BaMgIn₃ intermetallic (I4̄m2, #119)
functional: M06-SX
DOS near EF (about ±0.2 eV): 0.231 states/eV per atom

CuNbGe (I4/mmm)
functional: HSE06 hybrid DFT
DOS near EF (about ±0.2 eV): 0.200 states/eV per atom

Hf5Pd (P4/mmm)
functional: BLYP
DOS near EF (about ±0.2 eV): 1.077 states/eV per atom

Sr₂Au₃Ge (strontium gold germanide) (R3̄m, #166)
functional: DFT-LDA
DOS near EF (about ±0.2 eV): 0.402 states/eV per atom

Hg5Cu (P4/mmm)
functional: LAK
DOS near EF (about ±0.2 eV): 0.307 states/eV per atom

Ti₃NbAl₄ intermetallic (Pm, #6)
functional: OFR2
DOS near EF (about ±0.2 eV): 0.607 states/eV per atom

Rb₂WOCl₅ (I4mm, #107)
functional: DFT (PBEsol)
DOS near EF (about ±0.2 eV): 0.414 states/eV per atom

TiTa₂Mo₃ intermetallic (Cmm2, #35)
functional: r2SCAN+SOC
DOS near EF (about ±0.2 eV): 0.978 states/eV per atom

As2Te2Se (Immm)
functional: HISS
DOS near EF (about ±0.2 eV): 0.305 states/eV per atom

Hf₂CrN₃ (hafnium chromium nitride) (Immm, #71), +0.75% biaxial strain in the (001) plane
functional: DFT (PBEsol)
DOS near EF (about ±0.2 eV): 0.298 states/eV per atom
electron spin polarization in an energy window around EF: -25.87 %
largest local magnetic moment (spin contribution): 2.163 Bohr magnetons
strain-induced change in total energy: 1.815 meV atom⁻¹
mean biaxial stress (tension positive): 3.604 GPa

Ti₂Pt₂NiCuAl₂ (P4̄m2, #115), -2% uniaxial strain along [001]
functional: SG4
DOS near EF (about ±0.2 eV): 0.633 states/eV per atom
strain-induced change in total energy: 0.608 meV atom⁻¹
tension-positive uniaxial stress: -0.730 GPa

BaSrSb₂As₂ (Pm, #6)
functional: HSE06 hybrid DFT
remark: doubtful
DOS near EF (about ±0.2 eV): 0.298 states/eV per atom